Computed values

| Crystal | Symmetry | Theory | Mean atomic volume [Å^3/atom] |
|---|---|---|---|
| BaCaCdSb2 | #36 | DFT-PBE | 33.8 |